At the r2SCAN meta-GGA level, orthorhombic CaLaIr2Ga (Imm2, No. 44) shows an average Bader volume of Ca of 13.4 Å^3, an average Bader volume of La of 21.8 Å^3, an average Bader volume of Ir of 26.8 Å^3 and an average Bader volume of Ga of 17.6 Å^3. At the r2SCAN meta-GGA level, orthorhombic CoP (Cmc21, No. 36) shows an average Bader volume of Co of 9.7 Å^3 and an average Bader volume of P of 13.6 Å^3. At the r2SCAN meta-GGA level, rhombohedral GaSn2 (R-3m, No. 166) shows an average Bader volume of Ga of 20.5 Å^3 and an average Bader volume of Sn of 26.2 Å^3. At the r2SCAN meta-GGA level, tetragonal CrPt2Zn (I4/mmm, No. 139) shows an average Bader volume of Cr of 9.8 Å^3, an average Bader volume of Pt of 18.5 Å^3 and an average Bader volume of Zn of 10.5 Å^3. According to r2SCAN meta-GGA, monoclinic La3Ag8Zn3 (C2/m, No. 12) has an average Bader volume of La of 23.0 Å^3, an average Bader volume of Ag of 22.0 Å^3 and an average Bader volume of Zn of 17.2 Å^3. At the r2SCAN meta-GGA level, orthorhombic La3Ge2Cl (Immm, No. 71) shows an average Bader volume of La of 24.8 Å^3, an average Bader volume of Ge of 37.7 Å^3 and an average Bader volume of Cl of 28.6 Å^3. At the r2SCAN meta-GGA level, rhombohedral LaMnCo2 (R-3m, No. 166) shows an average Bader volume of La of 25.2 Å^3, an average Bader volume of Mn of 17.2 Å^3 and an average Bader volume of Co of 18.2 Å^3. At the r2SCAN meta-GGA level, monoclinic BaNiHfS3 (P21/m, No. 11) shows an average Bader volume of Ba of 25.9 Å^3, an average Bader volume of Ni of 12.3 Å^3, an average Bader volume of Hf of 12.7 Å^3 and an average Bader volume of S of 25.8 Å^3. According to r2SCAN meta-GGA, orthorhombic KCu2NbS4 (Ama2, No. 40) has an average Bader volume of K of 23.6 Å^3, an average Bader volume of Cu of 13.7 Å^3, an average Bader volume of Nb of 13.7 Å^3 and an average Bader volume of S of 31.0 Å^3. According to r2SCAN meta-GGA, orthorhombic NbO2F (P212121, No. 19) has an average Bader volume of Nb of 9.2 Å^3, an average Bader volume of O of 14.5 Å^3 and an average Bader volume of F of 13.4 Å^3. At the r2SCAN meta-GGA level, orthorhombic Ba2CaAl2Ge2 (Immm, No. 71) shows an average Bader volume of Ba of 31.5 Å^3, an average Bader volume of Ca of 16.7 Å^3, an average Bader volume of Al of 19.2 Å^3 and an average Bader volume of Ge of 42.1 Å^3. At the r2SCAN meta-GGA level, cubic NiIr2Se4 (Fd-3m, No. 227) shows an average Bader volume of Ni of 14.9 Å^3, an average Bader volume of Ir of 17.0 Å^3 and an average Bader volume of Se of 21.0 Å^3.